DFT results

When the ScAl₃O₆ (21̄1̄3) surface [R3, No. 146] is calculated with r²SCAN, the surface energy is 1.87 J/m².
We ran r²SCAN on the Li₇ZnP (101̄3) surface [P3m1, No. 156] and found that its surface energy is 0.62 J/m².
We ran r²SCAN on the (11-20) surface of BiScO3 [R3c] (remark: perhaps lowered by a distortion) and found that its surface energy is 1.09 J/m².
We ran RPBE on the (112) surface of NiCu3 [Cmmm] (no spin) and found that its surface energy is 1.33 J/m².
When the TiVMoN₃ (102̄) surface [P2₁/m, No. 11] is calculated with r²SCAN, the surface energy is 2.34 J/m².
When the (0001) surface of Zr4W5Mo3 [R-3m] is calculated with r²SCAN, the surface energy is 2.95 J/m².
When the Ba₆NiBi₂ (010) surface [Amm2, No. 38] is calculated with r²SCAN, the surface energy is 0.31 J/m².
When the K₂SrBr₄ (100) surface [Pbam, No. 55] is calculated with r²SCAN, the surface energy is 0.23 J/m².
We ran r²SCAN on the (112) surface of ZrZnGe [Pnma] and found that its surface energy is 1.31 J/m².
When the (10-1) surface of TiV5C3 [C2/m] is calculated with r2SCAN+rVV10, the surface energy is 3.24 J/m².
When the Pr₃Sm₂Ge₃ (101) surface [I4cm, No. 108] is calculated with r²SCAN, the surface energy is 0.96 J/m².
When the HfTaSi (001) surface [Pnma, No. 62] is calculated with r²SCAN, the surface energy is 2.55 J/m².